1. IrAl (Pm-3m), free-standing 1.06 nm thick (110) film, 5 atomic layers, with 7.9 F atoms/nm² adsorbed in an ordered layer on the top face, 300 K, current along [1-10]: r2SCAN (remark: not checked against measurements) G_ball/W 4.95 G₀/nm, ballistic conductance per unit area 0.362 ×10¹⁵ S/m², ballistic G/A as a fraction of the bulk value 1.18, σ/σ_bulk (same constant τ) 0.881, ballistic conductance relative to the clean film along the same crystal direction 0.685
2. cubic CoSi (cobalt monosilicide) (P2₁3), free-standing 0.66 nm thick (100) film, 12 atomic layers, both faces Co/Si-terminated and cut 0.87 Å above the next Co/Si layer, with 5.2 F atoms/nm² adsorbed in an ordered layer on the top face, 300 K, current along the less conductive in-plane <100> axis: RPBE on rescaled r2SCAN geometries (remark: not checked against measurements; functionals differ widely on its moments) G_ball/W 1.86 G₀/nm, ballistic conductance per unit area 0.216 ×10¹⁵ S/m², ballistic G/A as a fraction of the bulk value 2.86, σ/σ_bulk (same constant τ) 2.66, majority-spin fraction of the ballistic conductance 87 %
3. tetragonal WSi₂ (tungsten disilicide) (I4/mmm), free-standing 1.17 nm thick (001) film, 9 atomic layers, both faces Si-terminated and cut 1.29 Å above the next W layer, 300 K, current along [010]: RPBE on rescaled r2SCAN geometries (remark: not checked against measurements) G_ball/W 5.99 G₀/nm, ballistic conductance per unit area 0.393 ×10¹⁵ S/m², ballistic G/A as a fraction of the bulk value 3.00, σ/σ_bulk (same constant τ) 1.80
4. cubic Rh (rhodium) (Fm-3m), free-standing 1.1 nm thick (111) film, 5 atomic layers, with 8 F atoms/nm² adsorbed in an ordered layer on the top face, 300 K, current along [1-21]: RPBE on rescaled r2SCAN geometries (remark: not checked against measurements) ballistic conductance per width G/W at -0.2 eV relative to the Fermi level 23.9 G₀/nm, ballistic conductance per width G/W at -0.1 eV relative to the Fermi level 22.6 G₀/nm, ballistic conductance per width G/W at +0.1 eV relative to the Fermi level 21.4 G₀/nm, ballistic conductance per width G/W at +0.2 eV relative to the Fermi level 21.6 G₀/nm
5. orthorhombic NiSi (nickel monosilicide) (Pnma), free-standing 0.83 nm thick (010) film, 5 atomic layers, 300 K, current along [001]: PBEsol on rescaled r2SCAN geometries (remark: not checked against measurements) ballistic conductance per width G/W at -0.2 eV relative to the Fermi level 4.50 G₀/nm, ballistic conductance per width G/W at -0.1 eV relative to the Fermi level 4.32 G₀/nm, ballistic conductance per width G/W at +0.1 eV relative to the Fermi level 5.91 G₀/nm, ballistic conductance per width G/W at +0.2 eV relative to the Fermi level 6.41 G₀/nm
6. cubic Cu (copper) (Fm-3m), free-standing 0.18 nm thick (100) film, 1 atomic layer, 300 K, current along [011]: PBEsol on rescaled r2SCAN geometries (remark: not checked against measurements) G_ball/W 3.23 G₀/nm, ballistic conductance per unit area 1.40 ×10¹⁵ S/m², ballistic G/A as a fraction of the bulk value 1.19, σ/σ_bulk (same constant τ) 1.32
7. cubic CoAl (cobalt aluminide) (Pm-3m), free-standing 1.2 nm thick (110) film, 6 atomic layers, with 8.9 H atoms/nm² adsorbed in an ordered layer on the top face, 300 K, current along [1-10]: PBEsol (remark: not checked against measurements) ballistic conductance per width G/W at -0.2 eV relative to the Fermi level 7.35 G₀/nm, ballistic conductance per width G/W at -0.1 eV relative to the Fermi level 7.17 G₀/nm, ballistic conductance per width G/W at +0.1 eV relative to the Fermi level 6.21 G₀/nm, ballistic conductance per width G/W at +0.2 eV relative to the Fermi level 6.21 G₀/nm
8. cubic Al₃Sc (scandium trialuminide) (Pm-3m), free-standing 4.95 nm thick (111) film, 21 atomic layers, 300 K, current along [1-21]: r2SCAN (remark: not checked against measurements) ballistic conductance per width G/W at -0.2 eV relative to the Fermi level 27.3 G₀/nm, ballistic conductance per width G/W at -0.1 eV relative to the Fermi level 25.8 G₀/nm, ballistic conductance per width G/W at +0.1 eV relative to the Fermi level 24.5 G₀/nm, ballistic conductance per width G/W at +0.2 eV relative to the Fermi level 23.2 G₀/nm
9. hexagonal Os (osmium) (P6₃/mmc), free-standing 0.65 nm thick (0001) film, 3 atomic layers, 300 K, current along [1-100]: PBEsol + non-self-consistent spin-orbit coupling on rescaled r2SCAN geometries (remark: not checked against measurements) G_ball/W 12.0 G₀/nm, ballistic conductance per unit area 1.45 ×10¹⁵ S/m², ballistic G/A as a fraction of the bulk value 1.32, σ/σ_bulk (same constant τ) 1.10
10. tetragonal MoSi₂ (molybdenum disilicide) (I4/mmm), free-standing 3.13 nm thick (001) film, 24 atomic layers, both faces Si-terminated and cut 1.29 Å above the next Mo layer, 300 K, current along [010]: PBEsol on rescaled r2SCAN geometries (remark: not checked against measurements) G_ball/W 7.35 G₀/nm, ballistic conductance per unit area 0.183 ×10¹⁵ S/m², ballistic G/A as a fraction of the bulk value 1.55, σ/σ_bulk (same constant τ) 1.33
11. cubic Au (gold) (Fm-3m), free-standing 0.44 nm thick (110) film, 3 atomic layers, 300 K, current along [1-10]: RPBE on rescaled r2SCAN geometries (remark: not checked against measurements) ballistic conductance per width G/W at -0.2 eV relative to the Fermi level 5.33 G₀/nm, ballistic conductance per width G/W at -0.1 eV relative to the Fermi level 5.45 G₀/nm, ballistic conductance per width G/W at +0.1 eV relative to the Fermi level 5.66 G₀/nm, ballistic conductance per width G/W at +0.2 eV relative to the Fermi level 5.77 G₀/nm
12. RhAl (Pm-3m), free-standing 2.95 nm thick (110) film, 14 atomic layers, 300 K, current along [001]: PBEsol + non-self-consistent spin-orbit coupling on rescaled r2SCAN geometries (remark: not checked against measurements) G_ball/W 19.1 G₀/nm, ballistic conductance per unit area 0.502 ×10¹⁵ S/m², ballistic G/A as a fraction of the bulk value 1.05, σ/σ_bulk (same constant τ) 0.893
13. cubic Pt (platinum) (Fm-3m), free-standing 1.81 nm thick (111) film, 8 atomic layers, 300 K, current along [10-1]: PBEsol + non-self-consistent spin-orbit coupling (remark: not checked against measurements) G_ball/W 35.8 G₀/nm, ballistic conductance per unit area 1.53 ×10¹⁵ S/m², ballistic G/A as a fraction of the bulk value 0.870, σ/σ_bulk (same constant τ) 0.734
14. cubic Mo (molybdenum) (Im-3m), free-standing 1.34 nm thick (110) film, 6 atomic layers, 300 K, current along [001]: RPBE on rescaled r2SCAN geometries (remark: not checked against measurements) ballistic conductance per width G/W at -0.2 eV relative to the Fermi level 23.3 G₀/nm, ballistic conductance per width G/W at -0.1 eV relative to the Fermi level 23.4 G₀/nm, ballistic conductance per width G/W at +0.1 eV relative to the Fermi level 25.5 G₀/nm, ballistic conductance per width G/W at +0.2 eV relative to the Fermi level 27.2 G₀/nm
15. cubic TiN (titanium nitride) (Fm-3m), free-standing 1.06 nm thick (100) film, 5 atomic layers, 300 K, current along [001]: RPBE on rescaled r2SCAN geometries (remark: not checked against measurements) ballistic conductance per width G/W at -0.2 eV relative to the Fermi level 15.0 G₀/nm, ballistic conductance per width G/W at -0.1 eV relative to the Fermi level 15.5 G₀/nm, ballistic conductance per width G/W at +0.1 eV relative to the Fermi level 16.2 G₀/nm, ballistic conductance per width G/W at +0.2 eV relative to the Fermi level 16.2 G₀/nm
16. cubic RuAl (ruthenium aluminide) (Pm-3m), free-standing 1.04 nm thick (100) film, 7 atomic layers, both faces Al-terminated, with 5.6 Cl atoms/nm² adsorbed in an ordered layer on the top face, 300 K, current along [011]: r2SCAN (remark: not checked against measurements) G_ball/W 10.4 G₀/nm, ballistic conductance per unit area 0.773 ×10¹⁵ S/m², ballistic G/A as a fraction of the bulk value 0.568, σ/σ_bulk (same constant τ) 0.500, ballistic conductance relative to the clean film along the same crystal direction 1.04
17. hexagonal Co (cobalt) (P6₃/mmc), free-standing 0.2 nm thick (0001) film, 1 atomic layer, 300 K, current along [11-20]: r2SCAN on rescaled PBEsol geometries (remark: not checked against measurements) ballistic conductance per width G/W at -0.2 eV relative to the Fermi level 6.32 G₀/nm, ballistic conductance per width G/W at -0.1 eV relative to the Fermi level 6.53 G₀/nm, ballistic conductance per width G/W at +0.1 eV relative to the Fermi level 5.94 G₀/nm, ballistic conductance per width G/W at +0.2 eV relative to the Fermi level 5.82 G₀/nm
18. CuAl2 (I4/mcm), free-standing 2.9 nm thick (100) film, 29 atomic layers, both faces Al-terminated and cut 1.09 Å above the next Al layer, 300 K, current along [001]: PBEsol on rescaled r2SCAN geometries (remark: not checked against measurements) G_ball/W 34.1 G₀/nm, ballistic conductance per unit area 0.910 ×10¹⁵ S/m², ballistic G/A as a fraction of the bulk value 0.796, σ/σ_bulk (same constant τ) 0.653
19. hexagonal WC (tungsten carbide) (P-6m2), free-standing 1.75 nm thick (11-20) film, 12 atomic layers, 300 K, current along [1-100]: PBEsol + non-self-consistent spin-orbit coupling on rescaled r2SCAN geometries (remark: not checked against measurements; functionals differ widely on its moments) G_ball/W 6.12 G₀/nm, ballistic conductance per unit area 0.272 ×10¹⁵ S/m², ballistic G/A as a fraction of the bulk value 0.914, σ/σ_bulk (same constant τ) 0.606
20. cubic CoSi₂ (cobalt disilicide) (Fm-3m), free-standing 0.61 nm thick (111) film, 6 atomic layers, both faces Si-terminated and cut 0.77 Å above the next Co layer, with 8.2 Cl atoms/nm² adsorbed in an ordered layer on the top face, 300 K, current along [10-1]: r2SCAN (remark: not checked against measurements) G_ball/W 4.04 G₀/nm, ballistic conductance per unit area 0.510 ×10¹⁵ S/m², ballistic G/A as a fraction of the bulk value 0.639, σ/σ_bulk (same constant τ) 0.617, ballistic conductance relative to the clean film along the same crystal direction 0.480
21. cubic RuSi (ruthenium monosilicide) (Pm-3m), free-standing 1.77 nm thick (111) film, 21 atomic layers, both faces Si-terminated, 300 K, current along [1-21]: RPBE on rescaled r2SCAN geometries (remark: not checked against measurements) G_ball/W 10.4 G₀/nm, ballistic conductance per unit area 0.450 ×10¹⁵ S/m², ballistic G/A as a fraction of the bulk value 1.01, σ/σ_bulk (same constant τ) 0.776
22. orthorhombic IrSi (iridium monosilicide) (Pnma), free-standing 0.42 nm thick (101) film, 6 atomic layers, both faces Ir-terminated and cut 0.21 Å above the next Si layer, 300 K, current along [10-1]: PBEsol + non-self-consistent spin-orbit coupling on rescaled r2SCAN geometries (remark: not checked against measurements; partly reconstructed from the ideal cut) G_ball/W 1.97 G₀/nm, ballistic conductance per unit area 0.369 ×10¹⁵ S/m², ballistic G/A as a fraction of the bulk value 1.41, σ/σ_bulk (same constant τ) 1.66
23. hexagonal Ru (ruthenium) (P6₃/mmc), free-standing 0.85 nm thick (0001) film, 4 atomic layers, 300 K, current along [11-20]: PBEsol on rescaled r2SCAN geometries (remark: not checked against measurements) ballistic conductance per width G/W at -0.2 eV relative to the Fermi level 19.9 G₀/nm, ballistic conductance per width G/W at -0.1 eV relative to the Fermi level 19.6 G₀/nm, ballistic conductance per width G/W at +0.1 eV relative to the Fermi level 20.1 G₀/nm, ballistic conductance per width G/W at +0.2 eV relative to the Fermi level 17.9 G₀/nm
24. NbP (I41md), free-standing 0.67 nm thick (100) film, 4 atomic layers, 300 K, current along [001]: PBEsol + non-self-consistent spin-orbit coupling on rescaled r2SCAN geometries (remark: not checked against measurements) G_ball/W 2.30 G₀/nm, ballistic conductance per unit area 0.268 ×10¹⁵ S/m², ballistic G/A as a fraction of the bulk value 10.7, σ/σ_bulk (same constant τ) 9.45